First-principles data

- Al2Zr5C2N in R-3m: PBEsol density of states within about 0.2 eV of the Fermi level 0.322 states/eV per atom
- rock salt lanthanum monosulfide in Fm-3m: r2SCAN (remark: doubtful) mean Fermi velocity 7.121 10⁵ m/s
- CdHg2Zn2S5 in R3m, at 2 GPa: PBEsol mean electron effective mass 0.06 m_e
- HgCd2Te3 in P3m1: Stillinger-Weber (force field) elastic constant C44 16.25 GPa, Poisson's ratio (Hill average) 0.315, longitudinal speed of sound in a polycrystal 3.173 km/s, transverse speed of sound in a polycrystal 1.650 km/s, elastic Debye temperature 169.9 K
- Rh6PtCu in C2/m, on the lattice of Rh6NiCu: PBEsol density of states within about 0.2 eV of the Fermi level 1.152 states/eV per atom
- Cr5Ir in P4/mmm, -3% biaxial strain in the (001) plane: AM05 net magnetic moment 0.00 μB/atom
- Sn4PbO9 in C2: r²SCAN+rVV10 volume 15.4 Å³/atom
- CaC2-type yttrium dicarbide, +5.4% shear deformation between [100] and [001]: HSE06 density of states within about 0.2 eV of the Fermi level 0.220 states/eV per atom, mean Fermi velocity 10.49 10⁵ m/s, energy relative to the unstrained cell 2.553 meV/atom, shear stress 1.062 GPa
- zircon-type hafnium silicate, +1% equibiaxial strain in (001): r²SCAN-L theoretical smallest direct gap 5.819 eV
- InB3PBi3 in Pmm2: r2SCAN (remark: doubtful: the result may have an error that comes from the set-up or the analysis) mean distance from the B site to its first shell of neighbours 2.148 Å
- weberite-type NbLa3O7 in Pnma: r2SCAN longest distance from O to its first shell of neighbours 2.459 Å
- HfNb3O8 in Pmmm, uniaxially strained by +1% along [100]: r2SCAN longest distance from Hf to its first shell of neighbours 2.067 Å, mean transverse strain -0.342 %
- VNa3Te4 in I-43m: PET-OMAD-S (machine-learned potential) bulk modulus 18 GPa
- ordered Cd0.4Hg0.6S in R3m, +2.4% strain along [1-100], no Poisson relaxation: PBEsol energy relative to the unstrained cell 3.645 meV/atom, uniaxial stress, positive in tension 2.087 GPa
- SnCu2SbBi2 in Cm, at the lattice parameters of SnAu2SbBi2: AM05 density of states within about 0.2 eV of the Fermi level 0.382 states/eV per atom
- Sc3LuLi4Te8 in C2/m: PBEsol transverse speed of sound in a polycrystal 2.323 km/s, elastic Debye temperature 262.1 K
- W2NbSe6 in Cm: HSE06 (remark: doubtful: it includes the strain energy of another functional's geometry) formation energy -0.73 eV/atom
- BiAu6Sc in P4/mmm, at the lattice parameters of ScPd6Bi: HSE06 density of states within about 0.2 eV of the Fermi level 0.339 states/eV per atom
- B-tantalum pentoxide: r2SCAN theoretical band gap 3.60 eV; vs measured: Ta2O5 (phase not stated): band gap 3.9 eV
- cubic perovskite NbBaO3 in Pm-3m, +1% equibiaxial strain in (110): PBEsol+DMFT theoretical band gap 0.00 eV
- Ti2Co3Rh3 in R-3m: r2SCAN density 9.500 g/cm³, mean distance to the nearest neighbour 2.607 Å, lattice constant a 5.262 Å, lattice constant c 12.71 Å, mean distance from the Co site to its 12 nearest neighbours 2.619 Å
- PAt3 in R-3: HSE06+D3(BJ) volume 36.8 Å³/atom
- Ta6NiAl in Pm-3: PET-OMat-S (machine-learned potential) volume 17.0 Å³/atom
- WTaN2 in Imm2: r²SCAN+SOC density of states within about 0.2 eV of the Fermi level 0.346 states/eV per atom
- NbBaP2 in R-3m: PBEsol elastic Debye temperature 364.8 K
- SnPd in P6/mmm: r2SCAN formation energy -0.38 eV/atom
- WCoF6 in R-3: CHGNet 0.3.0 (machine-learned potential) shear modulus (Hill average) 11.54 GPa, Young's modulus (Hill average) 30.81 GPa, elastic constant C11 45.69 GPa, elastic constant C12 11.98 GPa, elastic constant C13 32.82 GPa, elastic constant C33 59.14 GPa
- PTeF3 in Pmn21, under 8 GPa: HSE06+D3 theoretical band gap 2.94 eV
- Ag2AuI3Br2 in P-1, on the lattice of K2AuI3Br2: LC-ωPBE theoretical band gap 4.71 eV
- Pt2TiSSe5 in P3m1, +3% biaxial strain in (0001), no Poisson relaxation: LDA theoretical band gap 0.00 eV
- NiGeS3 in P-31m: PBEsol+SOC (remark: doubtful) density of states within about 0.2 eV of the Fermi level 0.655 states/eV per atom
- Mo3Ti4 in C2/m, +1.5% equibiaxial strain in (100): r2SCAN lattice constant a 9.463 Å, lattice constant b 4.537 Å, lattice constant c 5.364 Å, density 6.961 g/cm³, mean distance to the nearest neighbour 2.653 Å, shortest distance from Mo to its first shell of neighbours 2.595 Å